Calculated properties

crystal  method  hole barrier from the first layer into the second [eV]  computed first layer's gap [eV]  computed second layer's gap [eV]
PbTi0.25Hf0.75O3/PbSnO3 on KTaO3(001)  a dielectric-dependent hybrid + SOC  0.456  2.984  3.183
Bi0.5La0.5ScO3/Pb0.5Sr0.5SnO3 on Pb0.5Sr0.5SnO3(001)  a dielectric-dependent hybrid + SOC  0.248  3.847  3.290